Computed values

Formula & Case & Theory & Remark & Calculated E_g(doped) − E_g(undoped), taken between host-like band edges [eV] \\
\hline
AlN (P63mc) at a doping level of 1.3×10²¹ cm⁻³ (2.78% substitution of N by Bi) & neutral dopants in a periodic supercell, undoped r2SCAN lattice parameters, without SOC & LAK on r²SCAN geometries & the same calculation in HSE06 missed its lab check; other states lie between the host-like edges & -0.002 \\
2H-MoSe2:Ti (P63/mmc, [Ti] = 6.7×10²⁰ cm⁻³, 4.17% of Mo sites) & non-SOC calculation, bulk layered phase, ordered array of charge-neutral dopants, undoped lattice constants from r2SCAN+rVV10 & r²SCAN on r²SCAN+rVV10 geometries & the same calculation in HSE06 missed its lab check & -0.074 \\
hexagonal ZnO (P63mc) in which Ca substitutes for 1.39% of the Zn (dopant concentration 5.9×10²⁰ cm⁻³) & neutral dopants in a periodic supercell, undoped r2SCAN lattice parameters, without SOC & TASK on r²SCAN geometries & the same calculation in HSE06 missed its lab check & 0.048 \\
3C-SiC (F-43m) with Se on 3.12% of the Si sites (1.5×10²¹ cm⁻³) & periodic array of neutral dopants, at the undoped r2SCAN lattice, site symmetry -43m, no spin-orbit coupling & LAK on r²SCAN geometries & the same calculation in HSE06 missed its lab check; another form is close in energy, and other methods may prefer it & -0.135 \\
GaP (F-43m) with Te on 6.25% of the P sites (1.5×10²¹ cm⁻³) & periodic array of neutral dopants, at the undoped r2SCAN lattice, no spin-orbit coupling & TASK on r²SCAN geometries & the same calculation in HSE06 missed its lab check & -0.145 \\
crystalline AlP (F-43m) containing 6.25 Mg_Al impurities per hundred Al sites (1.5×10²¹ cm⁻³) & neutral dopants in a periodic supercell, undoped r2SCAN lattice parameters, without SOC & HSE06 on r²SCAN geometries & this method missed its lab check & -0.054 \\
SnO2 (P42/mnm) at a substitutional Br doping level of 5.7×10²⁰/cm³ (1.04% of O positions) & periodically repeated neutral impurities of C_2v symmetry, r2SCAN lattice of the pure host, spin-orbit coupling not included & DFT (r2SCAN) & the same calculation in HSE06 missed its lab check; another form is close in energy, and other methods may prefer it & -0.013 \\
AlSb (F-43m) with Si on 1.56% of the Sb sites (2.7×10²⁰ cm⁻³) & periodic array of neutral dopants, at the undoped r2SCAN+rVV10 lattice, no spin-orbit coupling & DFT (r2SCAN) & the same calculation in HSE06 missed its lab check & -0.019 \\
Si3Ge:Ti (P-4m2, [Ti] = 7.5×10²⁰ cm⁻³, 2.08% of Si sites) & ordered alloy, periodic array of neutral dopants, site beside 2 Si and 2 Ge, at the undoped r2SCAN lattice, no spin-orbit coupling & TASK on r²SCAN geometries & the same calculation in HSE06 missed its lab check & 0.190 \\
hexagonal ZnO (P63mc) in which B substitutes for 1.39% of the Zn (dopant concentration 5.9×10²⁰ cm⁻³) & neutral dopants in a periodic supercell, undoped r2SCAN lattice parameters, without SOC & DFT (r2SCAN) & the same calculation in HSE06 missed its lab check & -0.017 \\
cubic SrTiO3 (Pm-3m) doped with Ce on 3.7% of the Ti sites (6.2×10²⁰ cm⁻³) & neutral dopants in a periodic supercell, undoped r2SCAN lattice parameters, without SOC & LAK on r²SCAN geometries & the same calculation in HSE06 missed its lab check; forms that distort the whole host were lower & 0.054 \\
2H-MoSe2 (P63/mmc) containing 2.0×10²¹ cm⁻³ substitutional F_Se defects (6.25% of Se sites) & bulk van der Waals crystal, ordered neutral dopants, lattice fixed at undoped-host r2SCAN+rVV10 values, m (Cs) site, without spin-orbit coupling & LAK on r²SCAN+rVV10 geometries & not checked against measurements; another form is close in energy, and other methods may prefer it; other states lie between the host-like edges & 0.045 \\
R3m InGaZnO4 with Si substituted for 4% of the Zn atoms (4.9×10²⁰ cm⁻³) & periodically doped crystal, Ga and Zn segregated by layer, neutral dopants in a C_s configuration, cell held at the pristine r2SCAN size and shape, no spin-orbit interaction & DFT (r2SCAN) & the same calculation in HSE06 missed its lab check & -0.032 \\
4H-SiC (P63mc) with Se on 1.56% of the Si sites (7.6×10²⁰ cm⁻³) & periodic array of neutral dopants, site beside 4 C (quasi-cubic), at the undoped r2SCAN lattice, site symmetry 3m, no spin-orbit coupling & LAK on r²SCAN geometries & not checked against measurements; another form is close in energy, and other methods may prefer it; other states lie between the host-like edges & -0.118 \\
bulk Si (Fd-3m) containing Be_Si defects at a site fraction of 0.781% (3.9×10²⁰ cm⁻³) & neutral dopants in a periodic supercell, undoped r2SCAN lattice parameters, without SOC & DFT (r2SCAN) & the same calculation in HSE06 missed its lab check & -0.095 \\
Zn2SnO4 (P4122) with Hf replacing 25% of the Sn atoms, i.e. 3.1×10²¹ Hf atoms per cm³ & neutral dopants in a periodic supercell, undoped r2SCAN lattice parameters, without SOC & HSE06 on r²SCAN geometries & this method missed its lab check & 0.298 \\